DFT results

P substituting for Si at the (131) twin boundary in C54 TiSi2, one solute atom per 0.73 nm², with a the shortest axis and c the longest by RPBE (remark: not checked against measurements) => Rice-Wang change in the work of separation per solute atom (negative if embrittling) (solute left where the cleavage finds it) -0.30 eV
P-for-W substitution at the (112)[1$\bar{1}$0] symmetric tilt grain boundary in WSi$_2$ with the C11b structure, one solute per 0.82 nm² of boundary area by PBEsol (remark: not checked against measurements) => Rice-Wang change in the work of separation per solute atom (negative if embrittling) (solute at its most stable site on either fracture surface) -2.05 eV
Co impurity at the Σ5 (210)[001] symmetric tilt grain boundary in face-centered cubic Cu, one solute per 0.86 nm² of boundary area by PBEsol (remark: only its sign in r2SCAN was checked against measurements) => Rice-Wang change in the work of separation per solute atom (negative if embrittling) (solute at its most stable site on either fracture surface) -0.19 eV
N at the Σ7 (321)[$\bar{1}$11] symmetric tilt grain boundary in bcc Mo, one solute per 0.93 nm² of boundary area by RPBE (remark: only its sign in r2SCAN was checked against measurements) => Rice-Wang change in the work of separation per solute atom (negative if embrittling) (solute left where the cleavage finds it) -0.53 eV
N at the Rh(111)/TaN(0001) coincidence interface with Ta-terminated WC-type TaN, 1 solute per 1.00 nm², 16:13 surface unit cell match, twist angle 13.9°, TaN strain 1.5% and 1.5% by RPBE (remark: the same calculation in r2SCAN missed its lab check; an idealized interface, with no sites tried inside the TaN; the conductor would break within itself first) => Rice-Wang change in the work of separation per solute atom (negative if embrittling) (solute on the TaN fracture surface) -2.40 eV
Cd solute at the (11$\bar{2}$1)[1$\bar{1}$00] symmetrical tilt grain boundary in hcp Ti, one solute per 0.74 nm² of boundary area by r²SCAN (remark: only its sign was checked against measurements; the host has moments that may be an artifact) => Rice-Wang change in the work of separation per solute atom (negative if embrittling) (solute at its most stable site on either fracture surface) -1.14 eV, change in the work of separation per area (solute at its most stable site on either fracture surface) -0.25 J/m²
silicon substituted for aluminum at the coincidence-site-lattice (CSL) interface of Al$_3$Sc(111) and Ru(0001), A = 0.87 nm² per solute, coincidence lattice of 3:13 surface meshes, azimuthal rotation 16.1°, Ru strained by 2.7% and 2.7% by r²SCAN (remark: this method missed its lab check; an idealized interface, with no sites tried inside the Ru; the conductor would break within itself first) => Rice-Wang change in the work of separation per solute atom (negative if embrittling) (solute on the Al3Sc fracture surface) -0.14 eV, change in the work of separation per area (solute on the Al3Sc fracture surface) -0.03 J/m²
interstitial N at the coincidence interface of RuAl(110) with N-terminated TiN(111), 1 solute per 1.64 nm², 13:21 surface unit cell match, twist angle 11.3°, TiN strain 1.7% and -1.2% by r²SCAN (remark: this method missed its lab check; an idealized interface, with no sites tried inside the TiN; the host has moments that may be an artifact) => Rice-Wang change in the work of separation per solute atom (negative if embrittling) (solute on the TiN fracture surface) 0.37 eV, change in the work of separation per area (solute on the TiN fracture surface) 0.04 J/m²
sulfur substituting for copper at the metastable Σ5 (310)[001] symmetric tilt GB in θ-CuAl$_2$, one solute per 0.91 nm² of boundary area by r²SCAN (remark: not checked against measurements) => Rice-Wang change in the work of separation per solute atom (negative if embrittling) (solute at its most stable site on either fracture surface) -0.76 eV, change in the work of separation per area (solute at its most stable site on either fracture surface) -0.13 J/m², free-surface segregation energy from a substitutional site in bulk CuAl2 (negative if bound) (solute at its most stable site on either fracture surface) -2.23 eV
interstitial O at the tetragonal WSi$_2$(110)/Si-terminated 3C-SiC(111) coincidence interface, 1 solute per 0.71 nm², 4:9 surface unit cell match, twist angle 0.2°, SiC strain -1.7% and -2.5% by PBEsol (remark: the same calculation in r2SCAN missed its lab check; an idealized interface, with no sites tried inside the SiC; includes a transfer of charge that parted faces wouldn't have) => Rice-Wang change in the work of separation per solute atom (negative if embrittling) (solute on the SiC fracture surface) -1.23 eV
(103)[010] symmetric tilt GB of C11b MoSi$_2$ with an interstitial B solute, one solute per 0.99 nm² of boundary area by PBEsol (remark: not checked against measurements) => Rice-Wang change in the work of separation per solute atom (negative if embrittling) (solute left where the cleavage finds it) -1.55 eV
H at the Σ3 (112)[1-10] symmetric tilt grain boundary in fcc Al, one solute atom per 0.78 nm² by PBEsol (remark: only its sign in r2SCAN was checked against measurements) => Rice-Wang change in the work of separation per solute atom (negative if embrittling) (solute at its most stable site on either fracture surface) -0.42 eV
S substituting for Ni at the coincidence interface of NiAl(110) with bcc Ta(110), A = 0.70 nm² per solute, coincidence lattice of 2:3 surface meshes, azimuthal rotation 0°, Ta strained by 0.1% and 0.1% by PBEsol (remark: the same calculation in r2SCAN missed its lab check; an idealized interface, with no sites tried inside the Ta; the conductor would break within itself first) => Rice-Wang change in the work of separation per solute atom (negative if embrittling) (solute on the NiAl fracture surface) -0.72 eV
P at the coincidence boundary between Mo (110) and TiN (001), 1 solute per 0.84 nm², 12:10 surface unit cell match, twist angle 26.2°, TiN strain -1.9% and -4.1% by r²SCAN (remark: this method missed its lab check; an idealized interface, with no sites tried inside the TiN; the fracture surfaces are metastable) => Rice-Wang change in the work of separation per solute atom (negative if embrittling) (solute on the TiN fracture surface) 3.01 eV, change in the work of separation per area (solute on the TiN fracture surface) 0.57 J/m²
interstitial H at the coincidence interface of Si-terminated CoSi2(111) with β-Si3N4(0001), one solute atom per 0.49 nm², matched at 4:1 surface cells, rotated by 0°, Si3N4 strained by -1.2% and -1.2% by RPBE (remark: the same calculation in r2SCAN missed its lab check; an idealized interface, with no sites tried inside the Si3N4; the fracture surfaces are metastable; includes a transfer of charge that parted faces wouldn't have) => Rice-Wang change in the work of separation per solute atom (negative if embrittling) (solute on the Si3N4 fracture surface) -0.51 eV
chlorine on Co sites in the B20 CoSi(001) / N-terminated TiN(111) coincidence interface, 1 solute per 1.15 nm², 6:15 surface unit cell match, twist angle 0°, TiN strain 1.5% and -2.4% by RPBE (remark: the same calculation in r2SCAN missed its lab check; an idealized interface, with no sites tried inside the TiN; the host has moments that may be an artifact; the interface was relaxed in a higher electronic state) => Rice-Wang change in the work of separation per solute atom (negative if embrittling) (solute on the CoSi fracture surface) -3.27 eV
B segregated at the Σ7 (321)[$\bar{1}$11] symmetric tilt grain boundary in fcc Rh, one solute per 0.81 nm² of boundary area by RPBE (remark: only its sign in r2SCAN was checked against measurements) => Rice-Wang change in the work of separation per solute atom (negative if embrittling) (solute left where the cleavage finds it) 0.33 eV
Nb solute at the (10$\bar{1}$2)[1$\bar{2}$10] symmetrical tilt grain boundary in hcp Ru, one solute per 0.69 nm² of boundary area by r²SCAN (remark: only its sign was checked against measurements) => Rice-Wang change in the work of separation per solute atom (negative if embrittling) (solute at its most stable site on either fracture surface) 0.06 eV, change in the work of separation per area (solute at its most stable site on either fracture surface) 0.01 J/m²
interstitial N at the coincidence interface of tetragonal MoSi2(110) with N-terminated WC-type TaN(0001), one solute atom per 0.71 nm², matched at 4:9 surface cells, rotated by 0.1°, TaN strained by 2.8% and 2.5% by RPBE (remark: the same calculation in r2SCAN missed its lab check; an idealized interface, with no sites tried inside the TaN; the fracture surfaces are metastable) => Rice-Wang change in the work of separation per solute atom (negative if embrittling) (solute on the MoSi2 fracture surface) -0.42 eV
Ta at the coincidence interface of Mo(110) with Si-terminated 3C-SiC(111), one solute atom per 0.84 nm², matched at 6:5 surface cells, rotated by 19.5°, SiC strained by 2.3% and 0.2% by RPBE (remark: the same calculation in r2SCAN missed its lab check; an idealized interface, with no sites tried inside the SiC; includes a transfer of charge that parted faces wouldn't have) => Rice-Wang change in the work of separation per solute atom (negative if embrittling) (solute on the SiC fracture surface) 2.53 eV
gold segregated at the Cu(111)∥Ru(0001) coincidence interface, A = 0.72 nm² per solute, coincidence lattice of 13:12 surface meshes, azimuthal rotation 16.1°, Ru strained by -2.7% and -2.7% by r²SCAN (remark: this method missed its lab check; an idealized interface, with no sites tried inside the Ru; the conductor would break within itself first) => Rice-Wang change in the work of separation per solute atom (negative if embrittling) (solute on the Ru fracture surface) 0.11 eV, change in the work of separation per area (solute on the Ru fracture surface) 0.02 J/m²
interfacial Mo in the Rh(111)/Si$_3$N$_4$(0001) coincidence interface (beta polymorph of Si$_3$N$_4$), 1 solute per 1.56 nm², 25:3 surface unit cell match, twist angle 30°, Si$_3$N$_4$ strain 2% and 2% by RPBE (remark: the same calculation in r2SCAN missed its lab check; an idealized interface, with no sites tried inside the Si3N4; includes a transfer of charge that parted faces wouldn't have) => Rice-Wang change in the work of separation per solute atom (negative if embrittling) (solute on the Si3N4 fracture surface) 2.46 eV
substitutional Ru on the Al site at the Σ3 (112)[1$\bar{1}$0] symmetric tilt grain boundary of CsCl-type NiAl, one solute per 0.80 nm² of boundary area by PBEsol (remark: not checked against measurements; a lower, rearranged form isn't counted) => Rice-Wang change in the work of separation per solute atom (negative if embrittling) (solute at its most stable site on either fracture surface) 0.10 eV
Al substituting for W at the coincidence interface of tetragonal WSi$_2$(110) with Ti-terminated TiN(111), 1 solute per 0.71 nm², 4:9 surface unit cell match, twist angle 0.2°, TiN strain 1.2% and 0.4% by PBEsol (remark: the same calculation in r2SCAN missed its lab check; an idealized interface, with no sites tried inside the TiN; the conductor would break within itself first) => Rice-Wang change in the work of separation per solute atom (negative if embrittling) (solute on the TiN fracture surface) 0.03 eV
interstitial N at the coincidence interface of tetragonal MoSi2(110) with N-terminated wurtzite AlN(000-1), one solute atom per 0.71 nm², matched at 4:9 surface cells, rotated by 0.1°, AlN strained by -2.8% and -3.1% by r²SCAN (remark: this method missed its lab check; an idealized interface, with no sites tried inside the AlN; the conductor would break within itself first; the fracture surfaces are metastable; includes a transfer of charge that parted faces wouldn't have) => Rice-Wang change in the work of separation per solute atom (negative if embrittling) (solute on the AlN fracture surface) 0.80 eV, change in the work of separation per area (solute on the AlN fracture surface) 0.18 J/m²
interfacial Ag in the Cu(111)/SiO$_2$(0001) coincidence interface (crystalline SiO$_2$, α-quartz structure, O-terminated), 1 solute per 0.66 nm², 4:1 surface unit cell match, twist angle 0°, SiO$_2$ strain 2.8% and 2.8% by PBEsol (remark: the same calculation in r2SCAN missed its lab check; an idealized interface, with no sites tried inside the SiO2; the conductor would break within itself first; the bare oxygen-rich face may have a lower form) => Rice-Wang change in the work of separation per solute atom (negative if embrittling) (solute on the Cu fracture surface) -0.57 eV
N in an interstitial site at the commensurate RhAl(110)/low-quartz SiO$_2$(0001) interface with O termination on the SiO$_2$ side, 1 solute per 1.25 nm², 10:6 surface unit cell match, twist angle 0°, SiO$_2$ strain 0.9% and -1.1% by PBEsol (remark: the same calculation in r2SCAN missed its lab check; an idealized interface, with no sites tried inside the SiO2; the partner has distorted; the conductor would break within itself first; the fracture surfaces are metastable; the bare oxygen-rich face may have a lower form) => Rice-Wang change in the work of separation per solute atom (negative if embrittling) (solute on the RhAl fracture surface) 0.03 eV
Σ5 (310)[001] symmetric tilt coincidence-site-lattice boundary in CsCl-type IrAl with P occupying the Ir site, one solute per 0.85 nm² of boundary area by r²SCAN (remark: not checked against measurements) => Rice-Wang change in the work of separation per solute atom (negative if embrittling) (solute at its most stable site on either fracture surface) -1.80 eV, change in the work of separation per area (solute at its most stable site on either fracture surface) -0.34 J/m², free-surface segregation energy from a substitutional site in bulk IrAl (negative if bound) (solute at its most stable site on either fracture surface) -4.11 eV
S substituting for Al at the coincidence interface of Al-terminated θ-CuAl2(001) with TiN(001), 1 solute per 0.72 nm², 1:4 surface unit cell match, twist angle 0°, TiN strain 0.3% and 0.3% by PBEsol (remark: the same calculation in r2SCAN missed its lab check; an idealized interface, with no sites tried inside the TiN) => Rice-Wang change in the work of separation per solute atom (negative if embrittling) (solute on the TiN fracture surface) 0.21 eV
Si on the Sc sublattice at the Σ5 (210)[001] symmetric tilt GB of Cu3Au-type Al$_3$Sc, one solute per 1.12 nm² of boundary area by RPBE (remark: not checked against measurements) => Rice-Wang change in the work of separation per solute atom (negative if embrittling) (solute at its most stable site on either fracture surface) -0.39 eV
Ti at the coincidence boundary between Ru (0001) and WC-prototype TaN (0001) terminated by Ta, 1 solute per 1.01 nm², 16:13 surface unit cell match, twist angle 13.9°, TaN strain 2.2% and 2.2% by RPBE (remark: the same calculation in r2SCAN missed its lab check; an idealized interface, with no sites tried inside the TaN; the conductor would break within itself first) => Rice-Wang change in the work of separation per solute atom (negative if embrittling) (solute on the TaN fracture surface) 0.95 eV
interstitial C at the coincidence interface of B20 CoSi(001) with O-terminated α-quartz SiO2(0001), one solute atom per 1.54 nm², matched at 8:7 surface cells, rotated by 0°, SiO2 strained by 2.9% and 1.8% by r²SCAN (remark: this method missed its lab check; an idealized interface, with no sites tried inside the SiO2; the partner has distorted; may not be fully relaxed; the host has moments that may be an artifact; the interface was relaxed in a higher electronic state; the fracture surfaces are metastable; the conductor would break within itself first; the bare oxygen-rich face may have a lower form) => Rice-Wang change in the work of separation per solute atom (negative if embrittling) (solute on the CoSi fracture surface) 0.27 eV, change in the work of separation per area (solute on the CoSi fracture surface) 0.03 J/m²